* In2MgS4 [Imma], carriers: holes: PBEsol, with HSE06's band energies (remark: not converged) hole mobility μ_h along the most favorable axis, calculated with full matrix elements 4 cm²/Vs, momentum relaxation time τ_m for holes 4 fs
* AlMg2CuSe4 [I-4], carriers: holes: PBEsol, with HSE06's band energies hole mobility μ_h along the most favorable axis, calculated with full matrix elements 30 cm²/Vs, hole mobility perpendicular to the c axis in a tetragonal, trigonal or hexagonal crystal 30 cm²/Vs, hole mobility μ_h along the tetragonal, trigonal or hexagonal c axis 27 cm²/Vs, weighted mobility of holes 49 cm²/Vs, momentum relaxation time τ_m for holes 23 fs, absolute value of the Seebeck coefficient S at p = 10¹⁸ cm⁻³ (p-type, same model) 530 μV K⁻¹